{"compound": "monoclinic Sb₂Se₃ (antimony selenide)", "space_group": "C2/m, monoclinic", "method": "r²SCAN+rVV10", "cV(298 K) [J g⁻¹ K⁻¹]": 0.252}
{"compound": "Ba3NF3", "space_group": "P21/m", "method": "r2SCAN", "cV(298 K) [J g⁻¹ K⁻¹]": 0.340}
{"compound": "hexagonal LiAsF₆·3H₂O", "space_group": "P6₃mc, hexagonal", "method": "r²SCAN+rVV10", "cV(298 K) [J g⁻¹ K⁻¹]": 1.09}
{"compound": "rhombohedral KTl₂UI₆", "space_group": "R3, rhombohedral", "method": "r²SCAN+U", "cV(298 K) [J g⁻¹ K⁻¹]": 0.171}
{"compound": "orthorhombic Sr₅Si₂P₆", "space_group": "Pbam, orthorhombic", "method": "r²SCAN+rVV10", "cV(298 K) [J g⁻¹ K⁻¹]": 0.433}
{"compound": "orthorhombic lithium thioindate", "method": "r2SCAN", "cV(298 K) [J g⁻¹ K⁻¹]": 0.475}
{"compound": "monoclinic double perovskite Lu₂NiMnO₆", "method": "r²SCAN+U", "cV(298 K) [J g⁻¹ K⁻¹]": 0.342}
{"compound": "triclinic CuAl₃Se₅", "space_group": "P1, triclinic", "method": "r2SCAN", "cV(298 K) [J g⁻¹ K⁻¹]": 0.378}
{"compound": "monoclinic Ho(CH₃ON)₂(HCO₂)₃", "space_group": "C2, monoclinic", "method": "r2SCAN", "cV(298 K) [J g⁻¹ K⁻¹]": 0.770}
{"compound": "rhombohedral BaMg₃(CO₃)₄", "space_group": "R32, rhombohedral", "method": "r2SCAN", "cV(298 K) [J g⁻¹ K⁻¹]": 0.685}
{"compound": "orthorhombic SnB₅O₇F₃", "space_group": "Cmc2₁, orthorhombic", "method": "r2SCAN", "cV(298 K) [J g⁻¹ K⁻¹]": 0.652}
{"compound": "rhombohedral Ba₇Ti(BO₃)₆", "space_group": "R3̄, rhombohedral", "method": "r2SCAN", "cV(298 K) [J g⁻¹ K⁻¹]": 0.407}